According to r²SCAN+rVV10, La₆AlSb₂ [P6̄2m, hexagonal] has an electronic density of states N(E_F) with SO coupling of 0.47 per eV per atom.
According to DFT-r2SCAN, MnIrPtGa [I4̄m2, tetragonal] has an electronic density of states N(E_F) with SO coupling of 0.20 per eV per atom.
At the r²SCAN+rVV10 level, BaAgAuBi₂ [P2₁/m, monoclinic] shows an electronic density of states N(E_F) with SO coupling of 0.33 per eV per atom.
According to DFT-r2SCAN, CuAuTe2Se2 [P2/c] has an electronic density of states N(E_F) with SO coupling of 0.03 per eV per atom.
At the DFT-r2SCAN level, Y2Zn2Te [R-3m] shows an electronic density of states N(E_F) with SO coupling of 0.77 per eV per atom.
According to DFT-r2SCAN, HfGaAl2 [I4/mmm] has an electronic density of states N(E_F) with SO coupling of 0.27 per eV per atom.
At the DFT-r2SCAN level, Hf₃Mn₈Ga [P3m1, trigonal] shows an electronic density of states N(E_F) with SO coupling of 0.62 per eV per atom.
According to DFT-r2SCAN, Hf2Ru3Ga [P4/mmm] has an electronic density of states N(E_F) with SO coupling of 0.35 per eV per atom.
According to DFT-r2SCAN, TaCoB4 [P6/mmm] has an electronic density of states N(E_F) with SO coupling of 0.17 per eV per atom and an E_coh with spin-orbit coupling of 6.51 eV per atom.
At the DFT-r2SCAN level, La₂Ir₃AuGe₄ [P4̄m2, tetragonal] shows an electronic density of states N(E_F) with SO coupling of 0.51 per eV per atom.
At the DFT-r2SCAN level, CaIrSb₂ [P4/nmm, tetragonal] shows an electronic density of states N(E_F) with SO coupling of 0.40 per eV per atom.
At the DFT-r2SCAN level, La₂Pt₄ZnAs₃ [P4̄m2, tetragonal] shows an electronic density of states N(E_F) with SO coupling of 0.47 per eV per atom.
According to r²SCAN+rVV10, La₃PtSb [Pnma, orthorhombic] has an electronic density of states N(E_F) with SO coupling of 0.69 per eV per atom.
According to DFT-r2SCAN, TaPd₃Zn₂ [P4/mmm, tetragonal] has an electronic density of states N(E_F) with SO coupling of 0.38 per eV per atom.
According to r²SCAN+rVV10, NiCoTe₂ [P4̄m2, tetragonal] has an electronic density of states N(E_F) with SO coupling of 0.61 per eV per atom.
According to DFT-r2SCAN, Ag₂Au₇ [P3̄1m, trigonal] has an electronic density of states N(E_F) with SO coupling of 0.27 per eV per atom.